First-principles data

At the DFT-r2SCAN level, monoclinic Ca2AlTaO6 (P2_1/c) shows a density of 5.77 g/cm^3, an E_compound − E_competing phases of -31 meV per atom and a cohesion energy of 6.64 eV/atom.
According to DFT-HSE06, CsHTe (Pnna) has a theoretical E_gap of 3.11 eV.
At the r2SCAN+rVV10 level, rhombohedral CaMgAsI (R-3m) shows an elastic shear modulus of 16 GPa and a Young's modulus (Y) of 39 GPa.
According to DFT-r2SCAN, the (102) facet of tetragonal MgGa2SiAs4 (I-42m) has a γ_surf of 0.71 J/m2.
At the DFT-r2SCAN level, hexagonal Sc2MoC2Cl (P6_3/mmc) shows an elastic shear modulus of 82 GPa and a Young's modulus (Y) of 205 GPa.
According to DFT-r2SCAN, orthorhombic TaCu6Ga4Al2 (Immm) has an average volume per atom of 13.5 Å³/atom.
According to DFT-r2SCAN, orthorhombic NiIr2Sn6 (Immm) has a density of 10.16 g/cm^3, an E_compound − E_competing phases of -4 meV per atom, a cohesion energy of 4.52 eV/atom and a N(EF) of 0.29 per eV per atom.
According to r2SCAN+U, triclinic Fe3(AsO3)(AsO4)2 (P1) has a magnetic moment per atom of 0.00 Bohr magnetons per atom.